{"formula": "4H-silicon carbide", "case": "interstitial Zn, 4H polytype, charge +2, no free-carrier scattering, averaged over directions", "xc": "PBEsol (partly with r2SCAN force constants) + T-matrix and Boltzmann transport", "remark": "the same calculation in r2SCAN missed its lab check on dopants that give free carriers; the defect's scattering is probably a little low; rough, as it's largely extrapolated to long waves", "lattice thermal conductivity at 300 K for a defect concentration of 1 × 10²¹ cm⁻³ [W m-1 K-1]": 62.9}